We ran PBEsol on rescaled r²SCAN geometries on one O atom captured by the N monovacancy in TaN [P-62m, No. 189] (O at a site neighboring 5 Ta) (remark: not checked against measurements) and found that its interstitial O–vacancy binding energy without zero-point correction (positive = attractive) is 1.92 eV and its Eb(O–vacancy) for interstitial O (positive = bound, incl. r²SCAN ZPE) is 1.95 eV.
When one O atom captured by the N monovacancy in AlTiN2 [I4_1/amd, No. 141] (O coordination: 3 Al + 3 Ti) is calculated with PBEsol on rescaled r²SCAN geometries (remark: not checked against measurements), the interstitial O–vacancy binding energy without zero-point correction (positive = attractive) is 6.04 eV and the Eb(O–vacancy) for interstitial O (positive = bound, incl. r²SCAN ZPE) is 6.06 eV.
We ran r²SCAN+rVV10 on rescaled r²SCAN geometries on vacancy-trapped oxygen in Pt [Fm-3m, No. 225] (O at a site neighboring 3 Pt) (remark: not checked against measurements; run without spin, though r2SCAN would give the crystal moments) and found that its interstitial O–vacancy binding energy without zero-point correction (positive = attractive) is 1.07 eV and its Eb(O–vacancy) for interstitial O (positive = bound, incl. r²SCAN ZPE) is 1.08 eV.
We ran RPBE on rescaled r²SCAN geometries on one O atom captured by the Al monovacancy in AlRu [Pm-3m, No. 221] (O with 2 Al and 2 Ru neighbors, one Ru leaving its site to form the antisite Ru_Al) (remark: not checked against measurements; the lone vacancy reconstructs, with one Ru atom moved from its own site to a site of Al) and found that its interstitial O–vacancy binding energy without zero-point correction (positive = attractive) is 0.99 eV and its Eb(O–vacancy) for interstitial O (positive = bound, incl. r²SCAN ZPE) is 1.01 eV.
When O trapped at a vacancy of Al in TiAl3 [I4/mmm] (the lowest of the inequivalent Al sites, O next to 2 Al and 2 Ti) is calculated with r²SCAN+rVV10 on rescaled r²SCAN geometries (remark: not checked against measurements), the interstitial O–vacancy binding energy without zero-point correction (positive = attractive) is 1.36 eV and the Eb(O–vacancy) for interstitial O (positive = bound, incl. r²SCAN ZPE) is 1.36 eV.
When vacancy-trapped oxygen in Nb [Im-3m, No. 229] (O at a site neighboring 5 Nb) is calculated with DFT (r2SCAN) (remark: not checked against measurements), the interstitial O–vacancy binding energy without zero-point correction (positive = attractive) is 0.75 eV and the ZPE-corrected binding energy of interstitial oxygen to the vacancy (positive for attraction) is 0.75 eV.
We ran r²SCAN+rVV10 on rescaled r²SCAN geometries on one O atom captured by the Al monovacancy in Al3Nb [I4/mmm, No. 139] (energetically most favorable Al site, O adjacent to 4 Al and 1 Nb) (remark: not checked against measurements; includes the vacancy's move to another kind of site) and found that its interstitial O–vacancy binding energy without zero-point correction (positive = attractive) is 0.61 eV and its Eb(O–vacancy) for interstitial O (positive = bound, incl. r²SCAN ZPE) is 0.60 eV.
When one O atom captured by the C monovacancy in AlTi2C [P6_3/mmc, No. 194] (O at a site neighboring 6 Ti) is calculated with PBEsol on rescaled r²SCAN geometries (remark: not checked against measurements), the interstitial O–vacancy binding energy without zero-point correction (positive = attractive) is 3.04 eV and the Eb(O–vacancy) for interstitial O (positive = bound, incl. r²SCAN ZPE) is 3.03 eV.
When vacancy-trapped oxygen in Al [Fm-3m, No. 225] (O at a site neighboring 3 Al) is calculated with r²SCAN+rVV10 on rescaled r²SCAN geometries (remark: not checked against measurements), the interstitial O–vacancy binding energy without zero-point correction (positive = attractive) is 0.13 eV and the Eb(O–vacancy) for interstitial O (positive = bound, incl. r²SCAN ZPE) is 0.12 eV.
We ran DFT (r2SCAN) on one O atom captured by the Ti monovacancy in TiB2 [P6/mmm, No. 191] (O at a site neighboring 2 B) (remark: not checked against measurements) and found that its interstitial O–vacancy binding energy without zero-point correction (positive = attractive) is 1.98 eV and its ZPE-corrected binding energy of interstitial oxygen to the vacancy (positive for attraction) is 2.01 eV.